We ran r2SCAN meta-GGA on the (100) face of Ba$_{2}$IrGa (space group Pnma) and found that its specific surface energy is 0.35 J m⁻².

We ran r2SCAN meta-GGA on Pt$_{5}$Si (space group I4/mcm) and found that its formation energy is -0.31 eV/atom.

When the (10-12) surface of ScCuPb (space group P63mc) is calculated with r2SCAN meta-GGA, the non-dissociative CH$_{4}$ adsorption energy with the r2SCAN functional is -0.22 eV.

When Ti4NbTe4 (space group I4/m) is calculated with r2SCAN meta-GGA, the formation energy is -0.77 eV/atom.

We ran r2SCAN with spin-orbit coupling, ΔSCF scaled to measurement on Cs2HfF6 (space group P-3m1) (ion: Bi3+) and found that its Bi³⁺ A-band absorption energy is 4.81 eV and its Bi³⁺ emission energy is 4.05 eV.

We ran VASP (HSE06 on PBE+U geometries) on Na–O in 25 nm of Al9Ga10In17N36 and found that its defect level position above E$_{v}$ is 1.091 eV, its energy barrier for electron capture is 0.112 eV and its log10(τ$_{SRH}$) is -8.41 s.

We ran DFT (PBE) on silver deposited at 100 monolayers per second on the (100) face of silver at 345 K and found that its E$_{diff}$ (terrace) is 0.434 eV and its step-down diffusion barrier is 0.500 eV.

We ran r2SCAN meta-GGA on La$_{2}$O$_{2}$ICl (space group P4mm) and found that its ρ$_{calc}$ is 5.62 g/cm^3, its decomposition energy ΔE$_{d}$ (compound minus competing phases) is 23 meV/atom and its energy of cohesion is 5.95 eV/atom.

We ran VASP (PBEsol with hybrid band edges) on niobium-doped WS$_{2}$ containing 50 mol% WSe$_{2}$, with a dopant concentration of 10^19.8 cm⁻³, grown at 600 °C and anion share 0.1 (remark: in holes, at the solubility limit) and found that its common logarithm of the doping limit per cubic centimetre is 19.07.

When Nd$_{2}$TeS$_{2}$ (space group P$\bar{3}$m1) is calculated with r2SCAN+rVV10, the ρ$_{calc}$ is 5.55 g/cm^3 and the decomposition energy ΔE$_{d}$ (compound minus competing phases) is 2 meV/atom.

We ran HSE06 hybrid DFT on Sm$_{5}$AgS$_{8}$ (space group I$\bar{4}$) (remark: 4f levels left out) and found that its calculated minimum direct energy gap is 2.74 eV.

We ran r2SCAN+rVV10 on the (011) face of α-SrCN$_{2}$ (space group Pnma) and found that its specific surface energy is 0.54 J m⁻².